Computed values

methylated amorphous SiO2 with 2.8 Si-CH3/nm² and 1.4 OH/nm² (model of SiOCH), reaction C-H* + RuO4 → C-(RuO4·H)* at a full inhibitor layer of pivalic acid (bound by tBuCOOH + OH* → C5H9O2* + H2O; 0.7 per nm²), 1.45 nm² periodic slab model by r2SCAN+rVV10 (remark: not checked against measurements; one patch of a glass that a learned potential made; the slab may have a lower form) → transition-state energy relative to the separated reactants 0.92 eV, activation barrier from the adsorbed state 1.53 eV, ΔE‡ shift of the TS level by the inhibitor (inhibited − uninhibited, best site on each) 0.14 eV, ΔE_rxn (separated reactants → adsorbed products) -0.83 eV
bare Ru(0001) slab, reaction HfCl4 → HfCl3* + Cl* at a full inhibitor layer of bis(dimethylamino)dimethylsilane (bound by SiMe2(NMe2)2 → SiC6H17N2* + ½ H2; 1.9 per nm²), less one molecule per cell,, 1.57 nm² periodic slab model by optB88-vdW//r2SCAN+rVV10 (remark: not checked against measurements) → transition-state energy relative to the separated reactants -2.45 eV, activation barrier from the adsorbed state 0.26 eV, ΔE‡ shift of the TS level by the inhibitor (inhibited − uninhibited, best site on each) -0.21 eV, ΔE_rxn (separated reactants → adsorbed products) -2.54 eV
bare W(110) slab, reaction [CH3O3S]* + Hf(NMe2)4 → NMe2* + [CH3O3S]Hf(NMe2)3* (Hf(NMe2)4 = tetrakis(dimethylamido)hafnium) at a full inhibitor layer of methanesulfonic acid (bound by MeSO3H → CH3SO3* + ½ H2; 6.1 per nm²), less one molecule per cell,, 1.48 nm² periodic slab model by r2SCAN+rVV10 (remark: not checked against measurements; a lower path may exist; an unconfirmed saddle) → transition-state energy relative to the separated reactants 1.27 eV
amorphous Si3N4 with surface densities of 4.3 NH2 and 4.3 NH per nm², reaction N-H* + Mo(MeCp)(CO)2(NO) → N-Mo(CO)2(NO)* + MeCpH (Mo(MeCp)(CO)2(NO) = dicarbonyl(methylcyclopentadienyl)(nitrosyl)molybdenum) at a full inhibitor layer of acetic acid (bound by AcOH + NH2* → C2H3O2* + NH3; 4.3 per nm²), less one molecule per cell,, 1.16 nm² periodic slab model by HSE06-D3(BJ)//r2SCAN+rVV10 (remark: not checked against measurements; its edge-sharing tetrahedra may be unusually reactive; one patch of a glass that a learned potential made; the slab has a lower form) → transition-state energy relative to the separated reactants 1.66 eV, activation barrier from the adsorbed state 2.55 eV, ΔE‡ shift of the TS level by the inhibitor (inhibited − uninhibited, best site on each) 1.18 eV, ΔE_rxn (separated reactants → adsorbed products) 1.13 eV, overall reaction energy, separated reactants to separated products 0.96 eV